DFT results

Compound & Case & Method & Remark & ⟨d(O–W)⟩ (defect O, 2 neighbors, 72-site cell, 1 k-point) [Å] \\
\hline
2H-WSe2 & vacancy–O defect pair (Vac_W–O_Se), 2H polytype, at the measured lattice, charge -2, C1 but nearly Cs symmetry & RPBE & the ground state's spin is unsure & 1.971 \\